Formula, Space group, Case, observed, Functional, Remark, Result
(112̄0)-oriented CdSnMoO₆ surface, "P312, no. 149", 8.0 Å film, -, HSE06@PBE, -, computed smallest valence-to-conduction band gap at the same k-point 3.501 eV
Ga4Se3S, P3m1, "neutral Ga vacancy (site 3 of 4), under -2.4% of biaxial strain in the (0001) plane, 32-atom cell", -, PBEsol+D3(BJ), "doubtful: the moment doesn't fit the electron count, so bands are partly filled on this k-mesh", net spin magnetic moment per cell 0.556 μ_B; maximum local spin moment 0.178 μ_B
ZnSnO3, C2/m, "(001) surface, 12.0 Å film", -, rigid-ion Morse (force field), -, surface energy per unit area 1.06 J/m2
SiSSe, "P3m1, no. 156", "two-dimensional crystal, 1 layer", -, PBEsol+D3(BJ), -, computed E_gap 0.64 eV
(110)-oriented L21 VMn₂Al surface, -, 8.1 Å film, -, GGA-PBEsol, doubtful, surface energy per unit area 2.76 J/m2
MgZn₃O₄, "Pm, no. 6", "Vac(Zn)[0] defect (site 3 of 3), 32-atom cell", -, GGA-PBE, -, average outward relaxation of the first-neighbor shell around the defect 0.220 Å; maximum displacement of a host atom from its unrelaxed position 0.243 Å
(112̄0)-oriented In₂NP surface, "P3m1, no. 156", 3.8 Å film, -, GGA-PBEsol, -, surface energy per unit area 0.47 J/m2
(112̄0)-oriented HCdOCl surface, "P6₃mc, no. 186", 3.7 Å film, -, r²SCAN, -, surface energy per unit area 0.38 J/m2
Ta₂VC₃, "P3̄m1, no. 164", "Va(C)[0] defect (next to 3 Ta and 3 V), 24-atom cell", -, GGA-PBE, -, average outward relaxation of the first-neighbor shell around the defect 0.070 Å; maximum displacement of a host atom from its unrelaxed position 0.118 Å
InBP₂, "P4̄m2, no. 115", -, -, GGA-PBE, -, unit-cell parameter a 3.585 Å; lattice parameter c 5.611 Å
(010)-oriented CdSb surface, "Pbca, no. 61", 4.1 Å film, -, LDA, doubtful: it includes the strain energy of another functional's geometry, surface energy per unit area 0.46 J/m2
Hf₄ZrN₅, "I4/mmm, no. 139", -, -, r²SCAN, -, heat of formation -1.99 eV/atom
InSe, "Pnnm, no. 58", -, InSe (layered): smallest direct gap = 1.42 eV (optical), PW91, -, computed smallest valence-to-conduction band gap at the same k-point 1.208 eV
(112̄0)-oriented HgZnTe₂ surface, "P3m1, no. 156", 8.9 Å film, -, PBE+D3, -, valence band maximum below the vacuum level 5.19 eV
Cr₃TaCN₃, "P3m1, no. 156", "P(C) defect, 1 in 4", -, GGA-PBEsol, doubtful, maximum local spin moment 0.000 μ_B
Hf2Zr3N5, C2/m, "neutral N vacancy (site 3 of 3), 30-atom cell, from the pure elements", -, GGA-PBEsol, -, energy of formation 3.53 eV
In₆Ga₆P₉SbAs₂, "Pm, no. 6", -, -, GGA-PBEsol, -, heat of formation -0.24 eV/atom
BeCd2, C2/c, -, -, GGA-PBEsol, -, heat of formation 0.24 eV/atom
hcp Hf, P63/mmc, "(10-10) surface, 11.0 Å film", -, GGA-PBE, doubtful: it includes the strain energy of another functional's geometry, surface energy per unit area 1.87 J/m2
Au₄Pd₂InBi, "P4/mmm, no. 123", -, -, GGA-PBEsol, -, unit-cell parameter a 4.075 Å; lattice parameter c 4.319 Å; mass density 15.33 g/cm³; average nearest-neighbor distance ⟨dNN⟩ 2.846 Å; mean In–neighbor distance (12 nearest neighbors) 2.917 Å; mean Bi–neighbor distance (12 nearest neighbors) 2.963 Å
PbSi₅C₆, "P31m, no. 157", -, -, GGA-PBE, -, computed E_gap 2.03 eV
TaNbMo₂Al₁₂, "Pmmm, no. 47", "Al(Mo)[0] defect, 32-atom cell", -, GGA-PBEsol, -, density of states N(E) averaged over approximately EF ± 0.4 eV 0.400 states/eV per atom
PtAu, "P6̄m2, no. 187", -, -, r²SCAN+rVV10, doubtful, density of states N(E) averaged over approximately EF ± 0.2 eV 0.455 states/eV per atom
HfTeF₂, "P4/mmm, no. 123", -, -, HSE06, -, computed E_gap 0.62 eV